formula & space group & functional & r2SCAN VBM valley splitting [meV] \\
\hline
HgCd3S4 & P-43m & r²SCAN with spin-orbit coupling & 0.000 \\
WZ AlAs & - & r²SCAN with spin-orbit coupling & 0.000 \\